{"compound": "amorphous Si3N4 with 4.3 NH2 and 4.3 NH per nm²", "system": "reaction N-H* + Mn(EtCp)2 → N-Mn(EtCp)* + EtCpH (Mn(EtCp)2 = bis(ethylcyclopentadienyl)manganese), 1.16 nm² cell", "method": "rev-vdW-DF2//r2SCAN+rVV10", "remark": "not checked against measurements; its edge-sharing tetrahedra may be unusually reactive; one patch of a glass that a learned potential made; the slab has a lower form", "energy required to desorb the gaseous product [eV]": 0.73}